DFT results

## MgZnO2 in R-3m, (10-10) surface, 3.5 Å film
HSE06@PBE results
ionisation energy: 6.77 eV

## In3GaAlP2As3 in Cm
LDA results
calculated band gap: 0.22 eV